| crystal | symmetry | system | theory | remark | result |
|---|---|---|---|---|---|
| monoclinic V₆C₅(110) | C2/m, No. 12 | 8.4 Å film | HSE06 hybrid DFT | - | work function 3.35 eV |
| Ga2PSb | P1 | Cd substituting for Ga (site 4 of 6), 1 in 12 | r2SCAN meta-GGA | - | calculated gap between filled and empty levels 0.000 eV; calculated widest gap near the Fermi level 0.202 eV |
| Al₄InAs₃Sb₂(100) | Imm2, No. 44 | 8.4 Å film | HSE12s | - | calculated smallest direct gap 1.666 eV |
| Ni2GaP | P21/c | (010) surface, 8.4 Å film | r2SCAN+rVV10 | - | surface energy 1.67 J/m² |
| Cu₂Pt₃Mo(110) | P4/mmm, No. 123 | 11.7 Å film | r2SCAN+SOC | doubtful: it includes the strain energy of another functional's geometry | surface energy 2.31 J/m² |
| Pd8AuSn6 | R-3 | (10-11) surface, 12.4 Å film | r2SCAN meta-GGA | - | calculated band gap 0.00 eV |
| PbCs₂Cl₂At₂ | I4/mmm, No. 139 | - | DFT (PBEsol) | without LO-TO splitting | highest zone-center phonon frequency 132 cm⁻¹ |
| GaAlCu₂Y | Fmm2, No. 42 | - | DFT-LDA | - | density of states within about 0.4 eV of the Fermi level 0.487 states/eV per atom |